Simulation summary

1. Zr2NbSi2 (space group P4/mbm), neutral Nb-on-Zr antisite, 30-atom cell, from the pure elements: MACE-MPA-0 (machine-learned potential) formation energy E_f 0.49 eV
2. Y8Ge3PS4 (space group R-3m), neutral Ge(i), 32-atom cell, μi = μi(pure element): PET-OMat-S (machine-learned potential) formation energy E_f 2.08 eV
3. Li2HOCl (space group P4mm), neutral Li vacancy, 40-atom cell, from the pure elements: DFT (LDA) (remark: doubtful: it includes the strain energy of another functional's geometry) formation energy E_f 4.95 eV
4. Sc5In2AlN8 (space group C222), neutral v(Sc) (site 1 of 4), 48-atom cell, μi = μi(pure element): r2SCAN+rVV10 formation energy E_f 9.23 eV
5. RuCuAl4 (space group I4/mmm), neutral Al-on-Ru antisite, 24-atom cell, from the pure elements: vdW-DF-cx (remark: doubtful: it includes the strain energy of another functional's geometry) formation energy E_f 2.55 eV
6. AgCu2BiF8 (space group I422), neutral Ag-on-Cu antisite, 24-atom cell, from the pure elements: DFT-PBEsol formation energy E_f 1.24 eV
7. Cd3Zn3S4Se2 (space group P-4m2), neutral v(S) (site 2 of 2), 24-atom cell, μi = μi(pure element): hybrid DFT (HSE06) (remark: doubtful: it includes the strain energy of another functional's geometry) formation energy E_f 2.98 eV
8. Ti3Ir2NiInAl2 (space group Amm2), neutral Ni(Ir), 27-atom cell, μi = μi(pure element): DFT (r2SCAN) formation energy E_f 1.39 eV
9. MgZnBi, neutral Mg(Bi) in a sheet, 24-atom cell, μi = μi(pure element): MACE-MPA-0+D3(BJ) (machine-learned potential) formation energy E_f 0.69 eV
10. YSc2RhAl3Si2 (space group Amm2), neutral v(Si), 36-atom cell, μi = μi(pure element): r2SCAN+D3(BJ)+SOC (remark: doubtful: it includes the strain energy of another functional's geometry) formation energy E_f 2.82 eV
11. GaAl6PAs6 (space group R3m), neutral As-on-Al antisite (site 3 of 6), 42-atom cell, from the pure elements: hybrid DFT (HSE06) (remark: doubtful: it includes the strain energy of another functional's geometry) formation energy E_f 2.79 eV
12. MgTaIr2 (space group P4/mmm), neutral Ta-on-Ir antisite, 32-atom cell, from the pure elements: DFT-PBEsol formation energy E_f 2.12 eV
13. Zr6RhAs2 (space group P31m), neutral N(i), 27-atom cell, μi = μi(pure element): AM05 (remark: doubtful: it includes the strain energy of another functional's geometry) formation energy E_f -2.07 eV
14. MgZr3Pt2PdIn2 (space group Cm), neutral Zr(i), 27-atom cell, μi = μi(pure element): r2SCAN+SOC (remark: doubtful: it includes the strain energy of another functional's geometry) formation energy E_f 3.51 eV
15. La2IrAgZn (space group P-1), neutral Zn(La) (3-fold site), 30-atom cell, μi = μi(pure element): BEEF-vdW (remark: doubtful: it includes the strain energy of another functional's geometry) formation energy E_f 1.10 eV
16. Ir3Cu (space group C2/m), neutral Cu vacancy, 36-atom cell, Ir-rich: DFT (r2SCAN) formation energy E_f 1.54 eV